First-principles data

GeAs2Te4 in R-3m, #166, ISPIN = 1 / r2SCAN+D4 / average volume per atom 28 Å^3/atom